LDA gives a (100)-oriented surface of orthorhombic N2ScTi2 (Immm) (9.3 Å film) (remark: doubtful: it includes the strain energy of another functional's geometry) an E_surf of 2.9 J m-2. LDA predicts that a (110)-oriented surface of cubic CoH6Rb3 (Fm-3m) (11.9 Å film) (remark: doubtful: it includes the strain energy of another functional's geometry) has an E_surf of 0.4 J m-2. HSE predicts that the (010) surface of Rh5Sn (Cmmm) (5.8 Å film) (remark: doubtful: it includes the strain energy of another functional's geometry) has an E_surf of 2.5 J m-2. EAM (force field) predicts that a (11-20)-oriented surface of rhombohedral Al2Cu3Pt2 (R3m) (5.5 Å film) has an E_surf of 2.0 J m-2. r²SCAN gives a (101)-oriented surface of tetragonal La3Zn2 (I4/mmm) (7.3 Å film) an E_surf of 1.0 J m-2. vdW-DF-cx predicts that a (100)-oriented surface of tetragonal HfRh2Y2 (P4/mbm) (6.9 Å film) (remark: doubtful: it includes the strain energy of another functional's geometry) has an E_surf of 2.2 J m-2. r2SCAN+SOC gives a (10-10)-oriented surface of trigonal AlAs3Ga5N3 (P31m) (16.0 Å film) (remark: doubtful: it includes the strain energy of another functional's geometry) an E_surf of -0.3 J m-2. r2SCAN+SOC predicts that a (110)-oriented surface of tetragonal ordered Ta0.5Nb0.5W (P4/mmm) (11.3 Å film) has an E_surf of 3.0 J m-2. HSE gives a (110)-oriented surface of tetragonal MoRh4Zr5 (P4/mmm) (9.3 Å film) (remark: doubtful: it includes the strain energy of another functional's geometry) an E_surf of 1.7 J m-2. GGA-PBEsol predicts that a (100)-oriented surface of tetragonal FeNi2Pt (I-4m2) (5.4 Å film) has an E_surf of 2.6 J m-2. r²SCAN predicts that a (11-20)-oriented surface of rhombohedral OSiY (R-3m) (7.5 Å film) has an E_surf of 1.4 J m-2. GGA-PBEsol gives a (100)-oriented surface of tetragonal CoGe3La (I4mm) (8.6 Å film) an E_surf of 1.2 J m-2.